With r2SCAN+rVV10, we obtain for O replacing F (O_F) in MgTl₂MnF₆ (space group Fm3̄m, No. 225) (1 in every 18 substituted) a total magnetization of the cell of 14 μB and a maximum atom-resolved spin moment of 4.428 μB.
Calculations on the (101̄0) LaAg₃Sb₂ surface (space group P3̄m1, No. 164) (t_film = 16.0 Å) with PBEsol yield a workfunction of 4.2 eV.